First-principles data

Q: What does AM05 give for the (11-20) surface of Ti2VC (P63/mmc) (5.9 Å film)?
A: The E_vac − E_F is 2.70 eV.

Task: estimate the HSE06 hybrid DFT result for CrNi14Cu (P4/mmm) (remark: doubtful: the cells may be in different spin or electronic states, so their differences needn't come from the stated change).
Answer: largest on-site spin moment 3.271 μB